With OFR2, we obtain for Se-site Te (Te_Se) (site 2 of 6) in trigonal TaZrHfSe₆ in No. 156 (site fraction 1/24) a density of states within about 0.4 eV of the Fermi level of 0.293 states/eV per atom.
Calculations on a neutral vanadium vacancy (Vac_V) (14-fold site) in tetragonal CrW₃V₄ in No. 123 (32-atom simulation cell) with r²SCAN yield a density of states within about 0.4 eV of the Fermi level of 0.938 states/eV per atom.
Calculations on a neutral Ge-on-C antisite in Ge3Si2C in P3m1 (54-atom cell) with GFN1-xTB (tight binding) yield a density of states within about 0.4 eV of the Fermi level of 0.293 states/eV per atom.
With r²SCAN+SOC, we obtain for cubic PbY₃C in No. 221 a density of states within about 0.4 eV of the Fermi level of 0.426 states/eV per atom.
Calculations on Au substituting for Zn in LaZnC in C2/m (1 in 8) with r²SCAN yield a density of states within about 0.4 eV of the Fermi level of 0.665 states/eV per atom.
With AM05, we obtain for Ta2V4RhNi in Pm a density of states within about 0.4 eV of the Fermi level of 1.085 states/eV per atom.
With r²SCAN, we obtain for orthorhombic Mo₉Ti₂Hf in No. 71 a density of states within about 0.4 eV of the Fermi level of 0.660 states/eV per atom, a shear modulus (Hill average) of 85.08 GPa, a Young's modulus (Hill average) of 226.3 GPa, an energy of mixing from TiMo3 and HfMo3 in the Immm structure of 4.988 meV/atom, a Poisson's ratio (Hill average) of 0.330 and a longitudinal speed of sound in a polycrystal of 5.835 km/s.
Calculations on a neutral Te interstitial (Teᵢ) in trigonal ordered Hf₀.₂₅Zr₀.₇₅Se₁.₅Te₀.₅ in No. 156 (36-atom simulation cell) with rVV10 yield a density of states within about 0.4 eV of the Fermi level of 0.319 states/eV per atom.